First-principles data

reaction Ru(EtCp)(dmpd)* + O* → Ru(CH3C(CH)CHC(CH2)CH3)(EtCp)* + OH* on Ru(0001) precovered with 7.5 O per nm², 1.59 nm² cell, dmpd: 2,4-dimethylpentadienyl by RPBE//rev-vdW-DF2 (remark: the clean surface's cell may differ in width) => transition-state destabilisation relative to the clean surface, both energies referenced to the gas (positive = less stable) 0.33 eV